DFT results

Y2AgCuO4 (space group Pmm2) by r2SCAN => max. atomic moment 0.48 μ_B, volume magnetization μ_0M 0.00 T, Fermi-level spin polarization magnitude 0.00 %, lowest energy among non-FM spin configurations, referenced to FM -47 meV per magnetic atom